Calculated properties

Sc2RuGeSi (010) surface (C2/m, no. 12), 6.1 Å thick layer / r2SCAN / mean nearest-neighbour (NN) spacing: 2.538 Å / distance between the top and bottom atomic planes of the slab: 4.247 Å / minimum interatomic distance: 2.275 Å
Ti3InN (Cmmm), neutral N interstitial, 30-atom cell / BEEF-vdW / DOS within ~0.4 eV of EF: 0.686 states/eV per atom
Mn2ZnO6 (11-20) surface (P-31m, no. 162), 9.6 Å thick layer / r2SCAN / highest spin magnetic moment among all atomic sites: 2.451 μB
Rh2Pt (100) surface (Pnma, no. 62), 10.8 Å thick layer / HSE12s / vacuum work function: 4.7 eV
LiCu2TaS4 (P-42m, no. 111) / HSE06 (remark: doubtful) / harmonic average of the effective mass of holes over crystal directions: 0.889 m0
Pt4Se5STe2 (P1, no. 1) / r²SCAN+D3(BJ) / S–neighbour distance averaged over the 3 closest atoms: 2.439 Å
Ba2ThCu2Se5 (C2/m), neutral Th interstitial, 30-atom cell / r²SCAN+D3(BJ) / calculated largest energy gap near the Fermi level: 0.748 eV / calculated energy separation between the highest filled and lowest empty states: 0.259 eV
CoNi2AgAl4 (P4/mmm) / r2SCAN / lattice parameter along the a axis: 5.883 Å / cell parameter along the c axis: 2.946 Å